HfO4Ti (Pmn21), under 5 GPa; optB88-vdW (remark: doubtful); electron effective mass m*: 1.54 m_e
GeO6Si2 (C2); rev-vdW-DF2; electron effective mass m*: 0.52 m_e
B5InN3P3 (Amm2); LDA; electron effective mass m*: 0.10 m_e
Na2O (Pnma); r²SCAN; electron effective mass m*: 0.35 m_e
Be3Mg3S8Zn2 (C2/m); r²SCAN; electron effective mass m*: 0.61 m_e
Sn2Zn2S3Se (P3m1); LDA; electron effective mass m*: 0.43 m_e
rhombohedral FeLaO3, under 2 GPa; GGA-PBE (remark: doubtful); electron effective mass m*: 1.74 m_e
Si5GeN8 (Pm), +2.4% uniaxial strain along [010]; GGA-PBEsol; electron effective mass m*: 0.49 m_e
S4Se2Sn3 (P-3m1); PBE+D3(BJ); electron effective mass m*: 0.35 m_e
Cd5PbS6 (Cm); r²SCAN; electron effective mass m*: 0.31 m_e
Mg3ZnS2Se2 (I4/mmm), +2.25% uniaxial strain along [100], other dimensions held; r²SCAN; electron effective mass m*: 0.27 m_e
La2Na2O10Zr3 (I4/mmm), lattice fixed to that of Na2La2Ti3O10; r²SCAN; electron effective mass m*: 0.58 m_e
Br2O11Te6 (Cmcm); GGA-PBE; electron effective mass m*: 0.86 m_e
CdS2Sn (R3m); r²SCAN; electron effective mass m*: 0.45 m_e
AlGa2N4Y (I-4), -1.6% uniaxial deformation along [001]; optB88-vdW; electron effective mass m*: 0.25 m_e
CdO3Sn (C2/m), -2.4% uniaxial deformation along [010]; r²SCAN; electron effective mass m*: 0.22 m_e